Within BLYP+U, Au_V in shcherbinaite (divanadium pentoxide) (1 in 8) is found to have a net spin magnetization integrated over the cell of 2.002 μ_B and a maximum atom-resolved spin moment of 0.862 μ_B.
Within HSE12s, a neutral Zr vacancy (site 2 of 3) in Zr6CrN7 [R-3m] (42-atom cell) (remark: doubtful) is found to have a net spin magnetization integrated over the cell of 7.612 μ_B.
Within DFT (PBEsol), Ge_As in AsNbO4 [P2_1] (1 in 4) is found to have a net spin magnetization integrated over the cell of 1 μ_B and a maximum atom-resolved spin moment of 0.148 μ_B.
Within TASK, Se substituting for Cl in YH2Cl [P6/mmm] (25% Se) (remark: doubtful) is found to have a net spin magnetization integrated over the cell of 0.463 μ_B and a maximum atom-resolved spin moment of 0.205 μ_B.
Within r2SCAN+D3(BJ), Sb_Si in Ba2SiS4 (barium orthothiosilicate) [Ama2] (1 in 4) is found to have a net spin magnetization integrated over the cell of 1 μ_B and a maximum atom-resolved spin moment of 0.242 μ_B.
Within DFT (PBEsol), Si_In in LiCd2InTe4 [I-42m] (1 in 4) (remark: doubtful: the moment doesn't fit the electron count, so bands are partly filled on this k-mesh) is found to have a net spin magnetization integrated over the cell of 0.502 μ_B and a maximum atom-resolved spin moment of 0.082 μ_B.
Within r2SCAN meta-GGA, Pb_As in Ca2AlGeAs [P-1] (1 in 6) is found to have a net spin magnetization integrated over the cell of 1 μ_B and a maximum atom-resolved spin moment of 0.224 μ_B.
Vac_K^0 in K2LiAs [Cmcm] (32-atom cell) was studied in GAM (remark: doubtful: the moment doesn't fit the electron count, so bands are partly filled on this k-mesh), where its net spin magnetization integrated over the cell equals 0.765 μ_B and its maximum atom-resolved spin moment equals 0.136 μ_B.